GGA-PBEsol predicts that MgLa2SiO6 (C2/m) has a static dielectric constant ε0 of 25.
r²SCAN gives LiHfPtIn (F-43m) a mh* (harmonic average over directions) of 0.543 mₑ.